DFT results

| crystal | space group | system | method | remark | result |
|---|---|---|---|---|---|
| Li$_{3}$O$_{2}$ | R$\bar{3}$m | - | DFT (PBEsol) | - | density of states within about 0.2 eV of the Fermi level 0.781 states/eV per atom; elastic constant C11 95.73 GPa; elastic constant C12 83.17 GPa; elastic constant C13 -2.93 GPa; elastic constant C33 4.36 GPa; elastic constant C44 -4.22 GPa |
| Ga$_{4}$MgLa | P6/mmm | - | vdW-DF-cx | doubtful | density of states within about 0.2 eV of the Fermi level 0.393 states/eV per atom |
| La$_{2}$Mg$_{2}$Sb$_{2}$As | I4/mmm | - | DFT (PBEsol) | - | density of states within about 0.2 eV of the Fermi level 0.388 states/eV per atom; shear modulus (Hill average) 32.42 GPa; Young's modulus (Hill average) 81.08 GPa; elastic constant C11 117.8 GPa; elastic constant C12 30.12 GPa; elastic constant C13 19.63 GPa |
| Au$_{6}$PdMg | I4/mmm | -2.4% biaxial strain in the (001) plane | TPSS | - | density of states within about 0.2 eV of the Fermi level 0.290 states/eV per atom; mean in-plane stress, positive in tension -3.247 GPa |
| SnGePb4 | Cm | at 2 GPa | DFT (LDA) | - | density of states within about 0.2 eV of the Fermi level 0.207 states/eV per atom |
| Co$_{3}$MoSiGe$_{3}$ | P1 | - | BEEF-vdW | - | density of states within about 0.2 eV of the Fermi level 0.867 states/eV per atom |
| In$_{5}$Cu$_{2}$Ag | Cm | - | DFT (PBEsol) | - | density of states within about 0.2 eV of the Fermi level 0.320 states/eV per atom |
| Cu2RhAl3 | P4/mmm | - | LDA (VWN) | - | density of states within about 0.2 eV of the Fermi level 0.357 states/eV per atom |
| Ni$_{2}$PtCo$_{3}$ | P2/m | - | DFT (LDA) | - | density of states within about 0.2 eV of the Fermi level 1.226 states/eV per atom; spin polarisation near the Fermi level -69.32 %; largest spin moment on one atom 1.681 μB |
| YHfNi2 | P4/mmm | on the lattice of YHfIr2 | DFT (LDA) | - | density of states within about 0.2 eV of the Fermi level 0.718 states/eV per atom; mean Fermi velocity 3.921 10⁵ m/s |
| Pt$_{4}$Fe$_{2}$MoCu | P4/mmm | +1.5% biaxial strain in the (001) plane | DFT (PBEsol) | - | density of states within about 0.2 eV of the Fermi level 0.670 states/eV per atom; spin polarisation near the Fermi level -19.29 %; largest spin moment on one atom 2.969 μB |
| PbSnInMg | P4mm | - | DFT (r2SCAN) | - | density of states within about 0.2 eV of the Fermi level 0.403 states/eV per atom |